compound & symmetry & case & functional & largest spin moment on one atom [μB] \\
\hline
TiCrCl6 & R3 & - & rev-vdW-DF2 & 2.992 \\
(11-20) MgNiO$_{2}$ surface & R-3m & 7.4 Å film & PBE & 1.524 \\